With DFT (PBEsol), we obtain for Rb₂Li₂ZrS₄ [No. 21] a harmonic average of the effective mass of holes over crystal directions of 1.184 mₑ, a Voigt–Reuss–Hill shear modulus of 10.37 GPa, a Hill Young's modulus EH of 26.29 GPa, a Poisson's ratio (Voigt–Reuss–Hill average) of 0.268 and a polycrystalline longitudinal sound velocity of 3.398 km s⁻¹.

Calculations on Rb₂NaFeBr₆ [No. 225] with M06-SX (remark: not the ground state; doubtful) yield a harmonic average of the effective mass of holes over crystal directions of 1.115 mₑ.

With r2SCAN meta-GGA, we obtain for GdAgOSe [No. 129] a harmonic average of the effective mass of holes over crystal directions of 0.496 mₑ, a Voigt–Reuss–Hill shear modulus of 38.49 GPa, a Hill Young's modulus EH of 99.76 GPa, an elastic constant C11 of 158.5 GPa, an elastic constant C12 of 62.14 GPa and an elastic constant C13 of 51.16 GPa.

With r2SCAN meta-GGA, we obtain for indium vanadate-V ((001)-plane biaxial strain: +2.4%) a harmonic average of the effective mass of holes over crystal directions of 1.362 mₑ, an E(ε) − E(0) of 10.07 meV per atom and a half-trace of the in-plane stress tensor (compression negative) of 6.163 GPa.

Calculations on Li₃Ba₂SrAsSb₂ [No. 38] with DFT (PBEsol) yield a harmonic average of the effective mass of holes over crystal directions of 0.231 mₑ.

Calculations on MgCdPb2O4 [Pmm2] with rev-vdW-DF2 yield a harmonic average of the effective mass of holes over crystal directions of 0.821 mₑ, a Voigt–Reuss–Hill shear modulus of 11.89 GPa, a Hill Young's modulus EH of 31.24 GPa, a 50th-percentile optical transition energy of 4.754 eV and a Poisson's ratio (Voigt–Reuss–Hill average) of 0.314.

Calculations on MgZn3Se3Te [Amm2] with BLYP yield a harmonic average of the effective mass of holes over crystal directions of 0.237 mₑ.

With AM05, we obtain for HgPb₄S₃Se₂ [No. 139] a harmonic average of the effective mass of holes over crystal directions of 0.316 mₑ.

With revTPSS, we obtain for 21R-silicon carbide (at a pressure of 6 GPa) a harmonic average of the effective mass of holes over crystal directions of 0.633 mₑ. Experiment gives SiC (alpha, wurtzite, P63mc) at ambient pressure a hole mass of 1 m_e (300 K).

Calculations on SiGe [No. 82] with LMBJ yield a harmonic average of the effective mass of holes over crystal directions of 0.191 mₑ.

Calculations on Be₂SnGePAs₃ [No. 1] (at a pressure of 0.5 GPa) with GLLB-SC yield a harmonic average of the effective mass of holes over crystal directions of 0.206 mₑ.

With mBJ, we obtain for CuAl3As2Te2 [P-4m2] (remark: doubtful) a harmonic average of the effective mass of holes over crystal directions of 0.459 mₑ.